Q: What does r2SCAN on r2SCAN+rVV10 geometries give for a C atom (in a molecule with no bond to the surface; bonded to 2 O and C) of intact adsorbed CF3COOH on amorphous SiO₂ surface with OH at an areal density of 4.1 nm⁻² (adsorbed at a surface density of 0.69 × 10¹⁴ per cm²) (remark: one small patch, and a learned potential made the glass; the surface is metastable, as it has a lower form)?
A: The ground-state partial charge on C from Bader analysis is 1.74 e, the q_Bader(C) with the core hole (hole charge included) is 0.61 e and the adsorbate's uptake of Bader electrons in response to core ionisation (overstates the charge transfer) is 0.09.